Simulation summary

With optB86b-vdW on r2SCAN geometries, we obtain for an Ag_{Al} center in Al in Fm3̄m (remark: not checked against measurements) a solution energy (against bulk Ag) of 0.01 eV.
With optB86b-vdW on r2SCAN geometries, we obtain for a Pdᵢ center in RuSi in Pm3̄m (remark: not checked against measurements; it pushes an atom of Si off its site) a solution energy (against bulk Pd) of 6.87 eV.
Calculations on a Sb_{Si} center in Pd₂Si in P6̄2m (lowest of the nonequivalent sites, elemental-reference or zero-vacancy-energy bounds for the rich limits, equilibrium with other compounds disregarded) with RPBE on r2SCAN geometries (remark: not checked against measurements) yield a solution energy (Pd-rich, Sb from bulk Sb) of -1.23 eV and a solution energy (Si-rich, Sb from bulk Sb) of 0.76 eV.
With r2SCAN, we obtain for Cd on N's site in V2N in P-31m (the lowest of the inequivalent sites, rich limits set by the pure elements or spontaneous vacancies, ignoring other compounds) (remark: not checked against measurements) a solution energy (V-rich, Cd from bulk Cd) of 6.31 eV and a solution energy (N-rich, Cd from bulk Cd) of 9.60 eV.
With r2SCAN, we obtain for F bound to the N vacancy in TiTaN₂ in I4₁/amd (F next to 3 Ta, 3 Ti and 12 N, vacancy formation included, F from HF releasing H₂, removed N referenced to the pure element) (remark: not checked against measurements; the real crystal is probably full of vacancies, unlike this ideal one) a solution energy (without zero-point energy) of 2.44 eV and a solution energy (with zero-point energy) of 2.37 eV.
With PBEsol on r2SCAN geometries, we obtain for a Bi_{Nb} center in Nb₄N₃ in I4/mmm (lowest-energy inequivalent site) (remark: not checked against measurements) a solution energy (against bulk Bi and bulk Nb) of 5.89 eV.
Calculations on C bound to the N vacancy in Ta₂N in P3̄1m (ground-state N site, CN of C = 6 Ta, including the cost of creating the vacancy, C delivered from CH₄ with H₂ evolved, N to its elemental state) with r2SCAN (remark: not checked against measurements) yield a solution energy (without zero-point energy) of 2.10 eV and a solution energy (with zero-point energy) of 1.56 eV.
Calculations on an La atom inserted into amorphous MgAl₂O₄ (in charge state +1, E_F = (E_VBM + E_CBM)/2, averaged over the most favourable site per cell) with r2SCAN (remark: not checked against measurements; a learned potential made the glass; charge or spin leaves the guest in some cells) yield a solution energy (against bulk La) of -0.74 eV and a solution energy (against a free La atom) of -4.67 eV.
Calculations on a Re_{Nb} center in NbSi₂ in P6₂22 with RPBE on r2SCAN geometries (remark: not checked against measurements) yield a solution energy (against bulk Re and bulk Nb) of 0.90 eV.
With PBEsol on r2SCAN geometries, we obtain for an Co atom inserted into amorphous MgSiO₃ (in charge state +3, E_F = (E_VBM + E_CBM)/2, averaged over the most favourable site per cell) (remark: not checked against measurements; a learned potential made the glass) a solution energy (against bulk Co) of 4.41 eV and a solution energy (against a free Co atom) of -1.41 eV.
Calculations on B bound to the N vacancy in TaN in P6̄2m (5 Ta around B, vacancy creation plus B insertion, α-boron and elemental N reservoirs) with RPBE on rescaled r2SCAN geometries (remark: not checked against measurements) yield a solution energy (without zero-point energy) of 1.66 eV.
With r2SCAN, we obtain for an Ir_{Mo} center in Mo₂C in Pbcn (rich limits from the elemental reference phases or the onset of spontaneous vacancy formation, neglecting secondary compound phases) (remark: not checked against measurements) a solution energy (Mo-rich, Ir from bulk Ir) of 1.19 eV and a solution energy (C-rich, Ir from bulk Ir) of 0.94 eV.
Calculations on an Au_{Si} center in RhSi in Pnma with RPBE on r2SCAN geometries (remark: not checked against measurements) yield a solution energy (against bulk Au and bulk Si) of 3.13 eV.
With r2SCAN+rVV10 on rescaled r2SCAN geometries, we obtain for a Cᵢ center in CoTi in Pm3̄m (lowest-energy site, C coordinated by 2 Co and 4 Ti, C from CH₄ with H₂ as by-product) (remark: not checked against measurements; run without spin, though r2SCAN and PBEsol would make the crystal ferromagnetic) a solution energy (without zero-point energy) of 0.06 eV and a solution energy (with zero-point energy from r2SCAN) of -0.49 eV.
Calculations on Re on Nb's site in NbAl3 in I4/mmm (rich limits set by the pure elements or spontaneous vacancies, ignoring other compounds) with PBEsol on r2SCAN geometries (remark: not checked against measurements) yield a solution energy (Nb-rich, Re from bulk Re) of 1.26 eV and a solution energy (Al-rich, Re from bulk Re) of -0.44 eV.
Calculations on interstitial B in Ta in Im-3m (most stable site, B next to 6 Ta, B taken from α-rhombohedral B) with RPBE on rescaled r2SCAN geometries (remark: the same calculation in r2SCAN missed its lab check on heats of solution) yield a solution energy (without zero-point energy) of -0.02 eV.